DFT results

We ran r²SCAN on a neutral silver self-interstitial (Ag_i) in La2Ni3AgSi4 (P-4m2, #115) (30-atom cell, μi = μi(pure element)) and found that its defect formation energy is 1.9 eV.

We ran GGA-PBEsol on a neutral Hf interstitial in MnHfF6 (Fm-3m) (32-atom cell, from the pure elements) and found that its defect formation energy is 7.7 eV.

When a neutral Fr interstitial in Fr2ScInCl6 (Fm-3m) (30-atom cell, from the pure elements) is calculated with r²SCAN, the defect formation energy is 1.7 eV.

When a neutral carbon interstitial defect (C_i) in Ca2ZnGa7 (P-4m2, #115) (30-atom cell, μi = μi(pure element)) is calculated with r2SCAN+SOC (remark: doubtful: it includes the strain energy of another functional's geometry), the defect formation energy is 2.7 eV.

When a neutral selenium vacancy defect (VSe) (site 1 of 3) in Hf2Ta2S5Se3 (P3m1, #156) (36-atom cell, μi = μi(pure element)) is calculated with GAM (remark: doubtful: it includes the strain energy of another functional's geometry), the defect formation energy is 2.2 eV.

We ran LDA on a neutral hydrogen interstitial defect (H_i) in Sr2Ir3CuGa4 (P-4m2, #115) (30-atom cell, μi = μi(pure element)) (remark: doubtful: it includes the strain energy of another functional's geometry) and found that its defect formation energy is -0.4 eV.

When neutral antisite magnesium on the indium sublattice (MgIn) in Mg5In (Cmmm, #65) (36-atom supercell, In-rich conditions) is calculated with r²SCAN, the defect formation energy is 0.7 eV.

We ran GGA-PBEsol on neutral antisite hafnium on the vanadium sublattice (Hf_V) (site 2 of 3) in HfNb2V3N6 (P3m1, #156) (48-atom cell, μi = μi(pure element)) and found that its defect formation energy is -1.2 eV.

When a neutral rhodium vacancy defect (VRh) (5-fold site) in Sr2Rh3PdGe4 (P-4m2, #115) (30-atom cell, μi = μi(pure element)) is calculated with HSE06 (remark: doubtful: it includes the strain energy of another functional's geometry), the defect formation energy is 1.8 eV.

We ran GGA-PBEsol on a neutral niobium vacancy defect (VNb) (next to 2 Ge and 12 Nb) in Nb8Ge (Fmmm, #69) (36-atom supercell, Ge-rich conditions) and found that its defect formation energy is 2.2 eV.

We ran r²SCAN on a neutral N-on-B antisite in Ga3BN2As2 (Cm) (32-atom cell, from the pure elements) and found that its defect formation energy is 4.1 eV.

When a neutral oxygen interstitial defect (O_i) in Ti5Al2C2N (R-3m, #166) (40-atom cell, μi = μi(pure element)) is calculated with GGA-PBEsol, the defect formation energy is -3.8 eV.